Simulation summary

* monoclinic tricalcium tungstate (space group P2_1/c): HSE06 hybrid DFT computed direct gap Eg^dir 4.98 eV, crystallographic density Dx 5.17 g/cm^3, signed distance to the hull of all other phases (positive above) 21 meV per atom
* In3SbO6 (space group R-3), (21-31) surface: r2SCAN meta-GGA (remark: may be polar) specific surface energy 0.5 J/m^2